Calculated properties

Formula; Space group; Case; Functional; Remark; Electron effective mass [electron masses]
hexagonal GaS; -; uniaxial strain ε = +0.75% along [11-20]; MS1; -; 0.49
Ba3MgTa2Se9 (barium magnesium tantalum selenide); P-3m1; -; DFT-r2SCAN; doubtful: the gap is so narrow that the bands may be inverted; 0.23